DFT results

W(110) (clean surface), reaction TaCl5 → TaCl4* + Cl* at a full inhibitor layer of butanethiol (bound by BuSH → C4H9* + S* + ½ H2; 2.7 per nm²), supercell area of 1.48 nm² by r2SCAN+rVV10 (remark: not checked against measurements; the inhibitors move aside, over an unknown barrier; the top may be a constrained point on the way into the layer) -> apparent barrier (transition state vs. separated reactants) -0.51 eV
InGaZnO₄ in the amorphous phase, In atom (bonded to 4 O and 1 H; to 5 O without the defect; 1.88 Å from the defect) at interstitial H (charge -1; as H on metal; nearest metals Ga at 1.8 Å, In at 1.9 Å, Ga at 2.7 Å, Zn at 3.0 Å and In at 3.1 Å) by LAK on r2SCAN geometries (remark: such values missed their lab check, which had only other elements; a learned potential made the glass; usually not the lowest form at this charge) -> C_Q (e²qQ/h) of ¹¹⁵In -204 MHz
MoO₂Cl₂* + H* → MoO₂Cl* + HCl* on Mo(110) predosed to 10.7 H per nm², A = 1.12 nm² by harmonic transition-state theory on optB88-vdW//rev-vdW-DF2 (remark: the same calculation in rev-vdW-DF2 missed its lab check on clean surfaces' barriers; the layer rearranges into a higher form than its reference, and a lower one may exist; it may split as it lands; only an estimate, as no saddle converged; may be too fast, as any rise to the separated fragments isn't counted) -> log10(k_f/s⁻¹) at 200 °C, per site at unit coverages -7.3, log10(k_f/s⁻¹) at 300 °C, per site at unit coverages -3.2, log10(k_f/s⁻¹) at 400 °C, per site at unit coverages -0.3
gas-phase reaction Al(NEtMe)3 + NH3 → Al(NH2)(NEtMe)2 + HNEtMe by transition-state theory on ωB97M(2)//PBE0-D3(BJ) (remark: not checked against measurements; the saddle lies below the separated products; the reactants first form a complex; the barrier from the reactants' complex may be much higher) -> decadic logarithm of the rate per molecule (s⁻¹) at T = 200 °C with 100 Pa of the co-reactant 4.6, decadic logarithm of the rate per molecule (s⁻¹) at T = 300 °C with 100 Pa of the co-reactant 4.1, decadic logarithm of the rate per molecule (s⁻¹) at T = 400 °C with 100 Pa of the co-reactant 3.8
single oxygen vacancy near the interface between (100)-oriented orthorhombic Hf₀.₅Zr₀.₅O₂ and the amorphous SiO₂ beneath it, within orthorhombic-phase Hf₀.₅Zr₀.₅O₂ at a distance of 0.3 Å from interface 1 by TASK (remark: one site in one model; a metastable level in HSE06; the same calculation in HSE06 missed its lab check) -> (+2/+1) charge transition level above the VBM of orthorhombic Hf₀.₅Zr₀.₅O₂ 4.04 eV, (+1/0) charge transition level above the VBM of orthorhombic Hf₀.₅Zr₀.₅O₂ 2.88 eV
CuAl in C2/m, No. 12, substitutional titanium on the aluminum site, Al(2d) site, cell angle β = 125° by PBEsol + defect scattering theory (remark: not checked against measurements) -> isotropic average of the dilute-limit defect resistivity per at.% 26.3 μΩ cm per at.%
tungsten silicide (WSi₂), [11̄1]-oriented step edge on the (110) face, C11b structure, unreconstructed, one layer high, from the vicinal (2 1 -1) surface with terraces 5.9 Å wide, second lowest-energy edge termination in PBEsol at midway chemical potentials, whose least coordinated atom is Si with 5 neighbours, with 1 more Si atom per period than the crystal and its terraces would have by r2SCAN+rVV10 on rescaled PBEsol geometries (remark: such dipoles came out smaller than the few measured ones) -> dipole moment per step-edge period μ_step (positive for a work function decrease) -0.667 D
reaction ClCO(g) → CCl(g) + O(g) by ωB97M-V//ωB97X-D3(BJ) (remark: not checked against measurements) -> dissociation energy at 0 K 7.24 eV
c-elemental silicon, indium interstitial migration, path: the lowest for long-range travel, charge +1 by hybrid DFT (HSE06) -> barrier height for migration 1.18 eV
SiF₃-GeH₃ + HO₂⁻ reaction in aqueous solution (Si–Ge bond oxidation, SiGe cluster model), stepwise oxidation mechanism, 3 additional explicit waters, etchant concentration 1 mol/L by ωB97M-V/C-PCM//B3LYP-D4 (remark: this method missed its lab check; no saddle was found, so a constrained structure stands in for it) -> G(TS1) − G(separated reactants) for Si–O formation at 25 °C 24.9 kJ mol⁻¹
WF6 adsorbed on amorphous Al2O3 with 7.2 F per nm², coverage 0.90 per nm², intact by HSE06-D3//r2SCAN+rVV10 (remark: not checked against measurements; one small patch, and a learned potential made the glass; the surface is metastable, as it has a lower form; a bond of the surface opens) -> adsorption energy (negative if bound) -1.90 eV
otherwise clean Si(001) 2×1 surface with one C atom in the nearest equivalent outermost-layer site not bonded to the site, reaction SiH2* → SiH* + H* (decomposition of an adsorbed fragment; the group's H moves to a surface Si atom that is two bonds from its site) bridging the two atoms of one dimer (Si and Si), surface supercell of 2.36 nm² by rev-vdW-DF2//r2SCAN+rVV10 (remark: not checked against measurements; the path was followed in a higher electronic state) -> net energy change on reaction, ΔE 0.16 eV
Ti(NH)I₂* → TiI₂* + NH* on N/Ti-terminated TiN(100) by harmonic transition-state theory on rev-vdW-DF2 (remark: this method missed its lab check on barriers; the saddle has no imaginary mode on a rigid slab) -> log10(k_1/s⁻¹), forward step, T = 200 °C -14.9, log10(k_1/s⁻¹), forward step, T = 300 °C -10.1, log10(k_1/s⁻¹), forward step, T = 400 °C -6.7, log10 k_b (s⁻¹ per site, unit coverages) at 300 °C 7.9
orthorhombic antipolar ZrO₂ (space group No. 61, Pbca) containing boron on 12.5% of its cation sites and charge-balancing oxygen vacancies on 3.12% of its O sites, no applied stress, one SQS realization with cell contents Zr₂₈B₄O₆₂ by HSE06 on r2SCAN+rVV10 geometries (remark: not checked against measurements; the polar phase is strongly distorted) -> energy referenced to the polar Pca21 structure 0.9 meV per formula unit
cubic diindium trioxide, substitutional scandium on the indium site, charge +1, spin 1/2, on the In site with 6 O at a mean 2.19 Å, about C1 symmetry, nucleus: In with 6 O at 2.14 to 2.35 Å, 2.35 Å from the atom with the most spin, mean of 2 alike by PBEsol on HSE06 geometries (remark: the isotropic part lacks core polarization) -> ¹¹⁵In isotropic hyperfine constant -49.3 MHz, axial hyperfine parameter b for indium-115 (with A∥ = a + 2b) 1.39 MHz
a 5-layer stack of WS2 in AbA BcB AbA CaC AcA stacking, sites lettered from the bottom, anions in capitals by HSE06 on r2SCAN+rVV10 geometries (remark: not checked against measurements) -> average electrostatic potential at the atoms of layer 2 relative to those of layer 1 (layers numbered from the bottom) -41.3 mV, average electrostatic potential at the atoms of layer 3 relative to those of layer 2 (layers numbered from the bottom) 49.4 mV, average electrostatic potential at the atoms of layer 4 relative to those of layer 3 (layers numbered from the bottom) 49.0 mV, average electrostatic potential at the atoms of layer 5 relative to those of layer 4 (layers numbered from the bottom) -6.5 mV